Cl atom elimination from NbOCl₂ upon gas-phase electron capture to leave the NbOCl⁻ anion; ωB97M-V//ωB97X-D3(BJ) (remark: not checked against measurements); minimum energy thermochemically required for the reaction at 0 K 3.18 eV